Simulation summary

## ZnHg2S2Se (space group Cmc21)
PET-OMat-S (machine-learned potential) results
lowest optical phonon at the zone centre (negative if imaginary): 26.71 cm⁻¹

## C20H8Cl4N2 (space group P21/c), under 4 GPa pressure
r2SCAN+D3(BJ) results
lowest optical phonon at the zone centre (negative if imaginary): 38.08 cm⁻¹

## RhFe3Hf4 (space group P4/mmm)
MACE-MPA-0 (machine-learned potential) results
lowest optical phonon at the zone centre (negative if imaginary): 48.52 cm⁻¹

## MnLiK2H6 (space group P-3m1)
DFT-PBEsol results
lowest optical phonon at the zone centre (negative if imaginary): 86.55 cm⁻¹